Calculated properties

HSE gives cubic NaClO3 a calculated band gap of 7.70 eV.
HSEsol predicts that bertrandite (Be4Si2O9H2) has a calculated band gap of 7.77 eV.
HISS predicts that In2BP3O12 in P63/m (on the r2SCAN structure) has a calculated band gap of 7.19 eV.
optB88-vdW predicts that CaC2-type SrC2 has a calculated band gap of 1.70 eV.
HSE predicts that BaNaP3O9 in #19 (single point on the r2SCAN geometry) has a calculated band gap of 7.46 eV.
LDA predicts that Ba6Al4B14O33 in #2 has a calculated band gap of 4.60 eV.
Measurements on Ba4Ge3S9Cl2 (P63) find a band gap of 2.91 eV (hexagonal). B3LYP predicts that Ba4Ge3S9Cl2 in P63 has a calculated band gap of 3.95 eV.
r2SCAN+rVV10 gives antifluorite Rb2S in #225 a calculated band gap of 2.28 eV.